DFT results

Calculations on CH2CHO* dissociation to CH2CO* + H* at the (0001) surface of ruthenium with harmonic transition-state theory on optB88-vdW//rev-vdW-DF2 (remark: the same calculation in rev-vdW-DF2 missed its lab check on barriers) yield a log10 of the forward rate constant in s⁻¹ (200 °C) of 11.7, a log10 of the forward rate constant in s⁻¹ (300 °C) of 12.0, a log10 of the forward rate constant in s⁻¹ (400 °C) of 12.2 and a log10 of the backward rate constant in s⁻¹ (300 °C, per site at unit coverages) of 8.6.
With r2SCAN+rVV10//PBE0-D3(BJ), we obtain for the gas-phase reaction CH3CH2OH → C2H4 + H2O (remark: not checked against measurements) a reaction enthalpy at 298 K of 61.4 kJ/mol.
Calculations on a pair of neutral Xe and Re atoms in vacuum (lowest electronic state found, relative to the separated-atom limit) with scalar-relativistic PBE0 (remark: not checked against measurements) yield an interaction energy (0.9 Å apart) of 508.7 eV, an interaction energy (1 Å apart) of 326.5 eV and an interaction energy (1.1 Å apart) of 213.2 eV.
With CCSD(T)//ωB97X-D3(BJ), we obtain for gas-phase dissociative attachment (e + B(SH)3 → SH + B(SH)2⁻) (remark: not checked against measurements) a thermochemical threshold energy at 0 K of 3.10 eV.